According to r2SCAN with HSE06 band edges, a F interstitial defect in YAl<sub>3</sub>N<sub>4</sub> (Cm) (an ordered alloy) (remark: a lower state may be missing; the guest may have taken a host atom's site; the host's gap may be too narrow) has a (+2/+1) CTL above the VBM of 1.02 eV, a (+2/+1) CTL below the CBM of 2.69 eV, a (+1/-1) CTL above the VBM of 1.77 eV and a (+1/-1) CTL below the CBM of 1.94 eV.
According to DFT-HSE06, H_i near the interfaces of the Hf<sub>0.5</sub>Zr<sub>0.5</sub>O<sub>2</sub>/SiO<sub>2</sub>/Si(001) stack (6.5 Å into the Si from interface 1, the upper (001) face of Si against SiO2, bonded to 2 Si at charge +1, bonded to 1 Si at charge -1) (remark: one site in one model; its depth differs with its charge; this method missed its lab check; includes rebonding) has a configuration-coordinate difference ΔQ between the +1 and -1 charge states of 5.0 amu^½ Å.
At the ωB97M-V//r2SCAN+rVV10 level, BuNH2 adsorbed on diamond(100)-(2×1), with one H on each dimer atom (coverage 0.99 per nm², intact) (remark: not checked against measurements) shows a binding energy to the surface (negative if bound) of -0.51 eV.
According to rev-vdW-DF2, cyclo[CCHCHCHCH] adsorbed on Si-terminated C54-TiSi2(111) precovered with 8.8 Si per nm² (1.36 nm² cell) (remark: this method missed its lab check on clean surfaces; the surface itself rearranges) has a weakening of adsorption relative to the clean surface (positive if weaker) of 0.31 eV.
At the DD-RSH-CAM level, substitutional N on the C site in 3C-SiC (remark: a further charge may be stable; this method missed its lab check) shows a highest stable defect charge state of 1 e and a lowest stable charge state of 0.00 e.
According to ωB97M-V//PBE0-D3(BJ), the gas-phase reaction SiF2(CH3)2 → SiF2CH3 + CH3 has a ΔH<sub>rxn</sub> at 298 K of 417.3 kJ/mol.
According to RPBE + transition-state theory with r2SCAN vibrations, the Al vacancy on Al/Sc-terminated C15 Al2Sc(110) (ideal cut, lowest-energy termination) (remark: the same calculation in r2SCAN missed its lab check on pure metals' adatoms; its lowest form is Al vacancy plus Al on Sc's site plus Sc on Al's site; uses lower magnetic states in which it wasn't relaxed; this ideal face wouldn't be stable in equilibrium) has a base-10 logarithm of the defect diffusion coefficient (cm²/s) across [-110] at 300 °C of -18.3, a log10 of the surface mass-transport diffusivity δD (cm³/s) at 100 °C across [-110], stoichiometric crystal of -45.6, a log10 of the surface mass-transport diffusivity δD (cm³/s) at 300 °C across [-110], stoichiometric crystal of -32.4 and a log10 of the surface mass-transport diffusivity δD (cm³/s) at 400 °C across [-110], stoichiometric crystal of -28.7.
At the RPBE//rev-vdW-DF2 level, the reaction Co(acac)3* + H* → Co(acac)2* + Hacac* on Co/Si-terminated CoSi(100) (Hacac: acetylacetone (enol), acac: acetylacetonate) (remark: this method puts whole depositions too far uphill) shows a reaction energy relative to isolated adsorbed species, without coadsorbate interactions of -0.98 eV.
At the scalar-relativistic PBE0 level, the Te–La pair (neutral atoms, isolated) (lowest electronic state found, relative to the separate atoms) (remark: not checked against measurements) shows an interaction energy at a separation of 2.4 Å of -3.446 eV.
According to transition-state theory on r2SCAN-D4//PBE0-D3(BJ), the gas-phase reaction SbH2(OiPr) → SbH + iPrOH (remark: not checked against measurements; the products need a change of spin) has a log10[k∞(200 °C)/s⁻¹] of -6.6, a log10[k∞(300 °C)/s⁻¹] of -3.1 and a log10[k∞(400 °C)/s⁻¹] of -0.7.
According to scalar-relativistic Hartree-Fock, an isolated pair of neutral He and Co atoms (lowest electronic state found, relative to the separate atoms) (remark: not checked against measurements) has an interaction energy at a separation of 1.2 Å of 5.988 eV, an interaction energy at a separation of 1.3 Å of 4.327 eV, an interaction energy at a separation of 1.4 Å of 3.219 eV, an interaction energy at a separation of 1.5 Å of 2.474 eV, an interaction energy at a separation of 1.6 Å of 1.951 eV and an interaction energy at a separation of 1.8 Å of 1.274 eV.
According to scalar-relativistic r2SCAN, the S–Ni pair (neutral atoms, isolated) (lowest electronic state found, relative to the separate atoms) (remark: not checked against measurements) has an interaction energy at a separation of 1.1 Å of 31.93 eV, an interaction energy at a separation of 1.2 Å of 18.48 eV, an interaction energy at a separation of 1.3 Å of 9.777 eV, an interaction energy at a separation of 1.4 Å of 4.107 eV, an interaction energy at a separation of 1.5 Å of 0.477 eV and an interaction energy at a separation of 1.6 Å of -1.761 eV.